First-principles data

According to DFT (PBEsol), B2 IrAl (Pm-3m) has a ρ(300 K) with SOC for 8 nm × 8 nm wire of 40.0 micro-ohm cm. According to DFT (PBEsol), Lu2IrPd intermetallic (Fm-3m, #225) has a ρ(300 K) with SOC for 8 nm × 8 nm wire of 15.0 micro-ohm cm.